Computed values

| crystal | symmetry | method | result |
|---|---|---|---|
| rhombohedral In3O4 | R3m | r2SCAN | volume per atom 15.6 A^3/atom |
| VMo3N4 | P63mc | r2SCAN | bulk modulus K 306 GPa |